Computed values

compound	space group	method	median energy of the optical transitions [eV]
Cd2TiO4	P4322	r2SCAN meta-GGA	6.365
tetragonal perovskite SnTiO3	P4mm	r2SCAN meta-GGA	6.213
Al6AsP5	R3	WC	4.573
TlIn2WO3F3	R3	HSE06 hybrid DFT	6.606
CsCuTiSe3	P21/m	BEEF-vdW	2.486
ordered Hf0.5Zr0.5SiC2	P3m1	HSE06 hybrid DFT	4.823
Li3BiO4	Fmmm	mBJ	6.548
CsHg2TlSe4	I222	LAK	4.312
fluorite calcium fluoride	-	TM	12.28
PdSiS3	C2/m	sX-LDA	6.199
chalcopyrite cadmium germanium arsenide	-	HSE06 hybrid DFT	3.668
CaAg2GeS4	I222	HSEsol	6.382
ordered Bi2Se0.5Te2.5	P2/m	HLE16	2.419
ordered CuInSe1.75S0.25	Imm2	HSE06 hybrid DFT	4.929
PbCaZnS3	Cmcm	B3PW91	6.004
Ge3NO4F3	R3	HSEsol	8.359
ullmannite-type IrSbSe	-	rSCAN	3.829
Sr4SnS5	I4/m	DFT (PBEsol)	4.492
AgCu2PS4	Pmn21	HSE06 hybrid DFT	6.718
CuAgB2C8N8	F-43m	evGW0@PBEsol	10.79
Mg2CdS2Se	Cmc21	SCAN	6.771
AgLiCdSiSe4	I-4	HSE06 hybrid DFT	6.506
BaSnF6 (barium hexafluorostannate)	R-3m	r2SCAN meta-GGA	14.28
ordered AgAlS0.5Se1.5	C2	mBJ	6.670